When the reaction Ti(CH2)* → Ti* + CH2* on Si-terminated C54-TiSi2(111) is calculated with rev-vdW-DF2 (remark: the saddle has no imaginary mode on a rigid slab), the length of the breaking Ti-C bond in the transition state is 3.77 Å, the net QTAIM charge on the adsorbate in the transition state is -0.14 e and the zero-point vibrational energy correction to the forward reaction barrier is 0.01 eV.

When the reaction Ti(C2H5)(CH3)Cl2* + H* → Ti(CH3)Cl2* + C2H6* on Al-terminated Al3Ti(110) is calculated with rev-vdW-DF2, the length of the breaking Ti-C bond in the transition state is 2.35 Å, the forming C-H bond distance at the TS is 1.58 Å, the rigid-slab imaginary frequency at the first-order saddle point, given as a positive number is 680 cm^-1, the net QTAIM charge on the adsorbate in the transition state is -1.67 e and the zero-point vibrational energy correction to the forward reaction barrier is -0.01 eV.